rev-vdW-DF2 run on Al(CH3)3F adsorbed on Al-terminated Al3Ta(110) precovered with 8.6 C per nm², 1.4 nm² cell (remark: the surface itself rearranges; the layer rearranges into a lower form than its reference; the layer has a lower arrangement that the search missed; may include a further rebuilding of the surface) finished: nearest surface Al distance from adsorbate C = 2.04 Å, nearest surface Al distance from adsorbate F = 1.84 Å, longest Al-C bond length in the adsorbate = 2.41 Å, length of the Al–F bond in the adsorbed state = 1.82 Å